DFT results

interstitial nitrogen at an asymmetric 70° grain boundary in hexagonal close-packed ruthenium, boundary planes (10 -6 -4 1)/(8 -6 -2 -9) (site ranked 1 of 130 from the most stable by a learned potential, 0.99 solute atoms per nm²) was studied in GGA-PBEsol (remark: not checked against measurements), where its segregation energy from its most stable site in bulk Ru (negative if bound) equals -2.20 eV.